Simulation summary

amorphous Al2O3 film surface with an areal OH density of 7.2/nm², bis(ethylcyclopentadienyl)ruthenium adsorbed on a full inhibitor layer of (dimethylamino)trimethylsilane (bound by SiMe3(NMe2) + H* → SiC3H9* + C2H7N; 2.7 per nm²), 1.11 nm² supercell
functional: optB88-vdW//r2SCAN+rVV10
remark: not checked against measurements; one patch of a glass that a learned potential made; the slab has a lower form
molecular adsorption energy (negative if bound): -1.05 eV